Simulation summary

formula  space group  functional  volume [Å³/atom]
Al4P3As  P-4m2, tetragonal  PET-MAD-S 1.6 (machine-learned potential)  21.1